DFT results

Formula & Space group & System & Theory & Result \\
\hline
YCrF6 & Fm-3m & - & r2SCAN+U & theoretical density 3.12 g/cc; decomposition energy (negative if stable) 47 meV atom⁻¹ \\
LiOsO2F2 & I41md & spins: c & r2SCAN with spin-orbit coupling & r²SCAN bandgap E_g with SOC 0.14 eV \\